Simulation summary

formula, space group, method, V/N [Å³/atom]
LaY3O6, "Cm, No. 8", DFT (PBEsol), 13.9